Calculated properties

DFT (r2SCAN) run on Cu2Al5 (I4/mmm), (101) slab, thickness t = 8.3 Å finished: average distance from each atom to its closest neighbor = 2.591 Å, height difference between the highest and lowest nuclei in the film = 7.523 Å, shortest interatomic distance = 2.425 Å